[rev-vdW-DF2] bond cleavage in Mo(NH)(CO)₂* yielding MoN(CO)₂* and H* on the Mo/N-terminated (001) facet of β-phase Mo₂N: N-H distance in the transition state (breaking bond) = 1.39 Å, magnitude of the transition state's imaginary frequency (rigid slab) = 1238 cm-1, net Bader charge on the adsorbate in the transition state = -1.54 e, zero-point correction to the forward barrier = -0.19 eV